Calculated properties

At the r2SCAN+rVV10 level, the reaction Si2H6(g) → Si2H5* + H* (dissociative adsorption; Si2H5 goes to the Si rest atom and H to the Si adatom) at an adatom and the nearest rest atom (bare Si and bare Si) on clean Si(111)-2×2 adatom surface (cell cross-section 1.54 nm² parallel to the surface) shows a product-state bond length of the newly formed Si–Si bond of 2.35 Å and a product-state bond length of the newly formed H–Si bond of 1.50 Å.